Computed values

formula  symmetry  method  mass per unit volume [g/cm3]  E_hull (compound itself excluded from the hull) [meV per atom]  E_coh [eV/atom]  total DOS at the Fermi energy [per eV per atom]
tetragonal FeBi₂  I4/mcm  r2SCAN meta-GGA  10.98  360  2.72  0.51